Simulation summary

We ran r²SCAN on HSE06 geometries on Au on Si's site next to Sn on Si's site in diamond cubic Si in Fd-3m (charge 0, spin 1/2, about Cs symmetry, nucleus: Au with 3 Si at 2.36 to 2.40 Å and 1 Sn at 2.67 Å, part of the defect, 2.4 Å from the atom with the most spin) (remark: transition-metal guests' couplings missed their lab check; the orbital term is left out, and may be large) and found that its ¹⁹⁷Au isotropic hyperfine coupling constant is -31.6 MHz and its gold-197 anisotropic hf parameter b (A∥ = a + 2b) is 18.3 MHz.